Simulation summary

formula	space group	method	mean separation ⟨d⟩ between sulfur and its 3 closest neighbors [Å]
ordered Sn0.5Ge0.5S0.75Te0.25	Pm, No. 6	rev-vdW-DF2	2.574